DFT results

CsMo$_3$Te$_3$, (10-10) film, ≈9 Å thick, Cs → Na substitution at the outermost Cs sites by DFT (LDA) (remark: doubtful) → WF 3.96 eV
TiNbVIr (space group F$\bar{4}$3m), (110)-oriented surface, 10.9 Å thick film by DFT-PBEsol → WF 4.50 eV
HfTiAg2 (space group P4mm), (110) surface, 4.7 Å film by rev-vdW-DF2 → WF 4.22 eV
NbCuAl (space group I4mm), (110) surface, 16.2 Å film by r2SCAN+SOC → WF 4.20 eV
La$_3$Ga$_2$Ge$_4$, (001) film, thickness t ≈ 8 Å (ordered-cell indices) by HISS+SOC → WF 4.09 eV
MgScPt (space group Pnma), (001) surface, 8.3 Å film by hybrid DFT (HSE06) → WF 3.35 eV
InPd$_4$Sb$_3$ (space group Imm2), (100)-oriented surface, 8.1 Å thick film by DFT (LDA) → WF 4.74 eV
Hf$_2$TiNbN$_4$ (space group I$\bar{4}$m2), (100)-oriented surface, 6.6 Å thick film by hybrid DFT (HSE06) → WF 2.21 eV
PdCu$_4$Zn$_5$ (space group P4/mmm), (110)-oriented surface, 8.3 Å thick film by hybrid DFT (HSE06) (remark: doubtful: the cells may differ in a second way, such as a distortion that only some of them made, so their differences needn't come from the stated change) → WF 4.61 eV
Ca$_2$AgIn (space group Pmma), (100)-oriented surface, 10.5 Å thick film by hybrid DFT (HSE06) → WF 3.12 eV
Mg$_2$In$_7$ (space group P$\bar{3}$1m), (0001)-oriented surface, 14.4 Å thick film by DFT-PBEsol → WF 4.07 eV
ordered Ta$_{1.5}$Nb$_{1.5}$Pt (space group R32), (10$\bar{1}$0)-oriented surface, 4.2 Å thick film by HSE03 → WF 3.90 eV